Computed values

Ga7P2As5 (space group R3m, No. 160) | PBEsol | lowest ω_opt(Γ) (< 0 if imaginary) 35.88 1/cm
BaPt4Mg (space group F-43m, No. 216) | LDA | enthalpy of formation -0.57 eV/atom